MgO (space group Fm-3m), F on O's site next to Ga on Mg's site, charge +1, spin 1/2, about C4v symmetry, nucleus: Mg with 1 F at 1.95 Å and 5 O at 1.99 to 2.10 Å, 4.49 Å from the atom with the most spin
functional: PBEsol on HSE06 geometries
remark: this charge is never the stable one
²⁵Mg nuclear quadrupole coupling constant: -2.82 MHz
net spin within the atom's Voronoi cell: 0.004 electrons

α-quartz SiO2(10-10) with a vicinal OH density of 7.6 per nm², band of the umbrella of CH3 bonded to Si (3 modes per cell) at the reacting site after the step O-H* + SiMe3(NMe2) → O-SiMe3* + HNMe2, simulation cell of 1.3 nm²
functional: HSE06-D3(BJ)
remark: not checked against measurements; the product may have lower forms
out-of-plane IR intensity per cell: 19 km/mol

a-InGaZnO4 (cooling rate 270 K/ps), O atom (neighbours Ga at 1.82 Å (which has 4 O), Ga at 1.86 Å (4 O), Zn at 1.98 Å (5 O); 3.28 Å from the defect) at an O vacancy (charge 0; the missing O was bonded to 2 In and 2 Zn; nearest metals In at 1.4 Å, Zn at 2.0 Å, Zn at 2.0 Å, Zn at 3.3 Å and Ga at 3.3 Å)
functional: r2SCAN with a full core hole
remark: such values missed their lab check; a learned potential made the glass; the structure isn't a minimum in HSE06; includes a lasting rearrangement of the glass
change in oxygen K-edge X-ray absorption onset energy from that of the same atom without the defect: 0.20 eV
O K-edge absorption centroid shift relative to the same atom without the defect: 0.26 eV

amorphous InZnO_x (In/Zn = 1/5), In atom (bonded to 6 O; 3.24 Å from the defect) at interstitial H (charge -1; as H on metal; nearest metals Zn at 1.7 Å, In at 1.9 Å, In at 2.8 Å, Zn at 2.8 Å and Zn at 2.9 Å)
functional: r2SCAN
remark: such values missed their lab check, which had only other elements; a learned potential made the glass; usually not the lowest form at this charge
indium-115 quadrupolar coupling C_Q: 211 MHz
EFG tensor asymmetry: 0.48

clean Pd(111) surface, C atom (in CH3Ga; bonded to 3 H and Ga) of reacted GaMe3 (split into CH3Ga (on Pd) and 2 × CH3 (on Pd)), at a coverage of 0.95/nm²
functional: RPBE ΔSCF on r2SCAN+rVV10 geometries
remark: not checked against measurements; other products may be lower
work-function-corrected C 1s BE shift (adsorbate-free surface Φ added) relative to C coordinated to 3 H and one Ga in trimethylgallium (TMG) vapor: -0.82 eV

β-gallium(III) oxide (space group C2/m, no. 12), nearest-neighbor Ti_Ga–H_i pair, q = +1, S = 1/2, 6-fold coordinated Ga site with a mean O–Ga distance of 2.00 Å, approximate C1 symmetry
functional: DD-PBE0 on HSE06 geometries
spin population summed over all Ga atoms: 0.02 electrons
spin population summed over all H atoms: 0.00 electrons
spin population summed over all O atoms: 0.07 electrons
spin population summed over all Ti atoms: 0.91 electrons

bare Rh(111), reaction WCl4* → WCl3* + Cl* (further dissociation; following WCl5 → WCl4* + Cl*; the grafted W is bonded to four Rh of the surface), 0.99 nm² cell
functional: r2SCAN+rVV10
remark: other bonds change too; r2SCAN+rVV10's magnetism here may be an artefact
zero-point energy correction to the reaction energy: 0.00 eV

the aqueous conversion of [Hf(C5H9NO2)(OH)4(H2O)] (octahedral, singlet, ligand bound by 1 carboxyl O, protonated at amine N) to [Hf(C5H8NO2)(OH)3(H2O)] (octahedral, singlet, ligand bound by 1 amine N and 1 carboxyl O), balanced by liquid water; ligand, in any protonation state: L-prolinate
functional: r2SCAN-D4/SMD//B3LYP-D4 with no outer waters
remark: not checked against measurements
ΔG°(25 °C): -3.9 kJ mol⁻¹

tetragonal (P42/nmc) ZrO2 doped with Sr on 3.12% of the cation sites, with compensating vacancies on 1.56% and uncompensated vacancies on 3.12% of the O sites, no applied stress, one SQS realization with cell contents Zr31SrO61
functional: r2SCAN+rVV10
mass density ρ: 5.997 g/cc
effective infrared-active mode frequency: 210 cm^-1

clean (111)-oriented Cu2O surface, O atom (bonded to H and C; donating an H bond to O) of intact adsorbed hexafluoroacetylacetone (enol), at a coverage of 0.81/nm²
functional: PBEsol ΔSCF on r2SCAN+rVV10 geometries
remark: its lab check passed, but had no case like this; another termination may be more stable; the surface is metastable, as it has a lower form; includes a rearrangement of the slab; at best metastable, as a reacted form is lower
O 1s BE (vs. E_vac of the adsorbate-free surface, one-point calibration to experiment): 537.62 eV
O 1s CLS relative to the substrate component: 1.61 eV

amorphous GaZnO_x (Ga/Zn = 1/5), Zn atom (with a share of the trapped electrons; neighbours O at 2.02, 2.03 and 2.24 Å; nearest metal Zn at 2.45 Å; 3.75 Å from the defect) at interstitial H (charge -1; as a hydroxyl; nearest metals Ga at 2.4 Å, Zn at 2.6 Å, Zn at 2.7 Å, Zn at 2.8 Å and Zn at 2.8 Å)
functional: HSE06 on r2SCAN geometries
remark: such values missed their lab check; a learned potential made the glass; metals trap two of the electrons, and in HSE06 such forms are almost never as stable as charge +1; includes a lasting rearrangement of the glass
electric quadrupole interaction constant C_Q(⁶⁷Zn): 22.2 MHz
EFG tensor asymmetry: 0.57

non-crystalline SiC hydrogenated to 42 at.% H (cell formula Si40C44H60), reaction Si-H + CH3OH → Si-OCH3 + H2 of one molecule with one Si-H bond, at one 1.5 Å bond picked for a low transition state and for a low product, with the attacked Si bonded to 1 H and 3 C, and the leaving H to 1 Si
functional: r2SCAN+rVV10
remark: this method missed its lab check on reaction energies; the glass is a bond-switching model
final-state energy relative to the free reactant molecule and pristine glass (by-product in the gas phase, negative if exoergic): -1.08 eV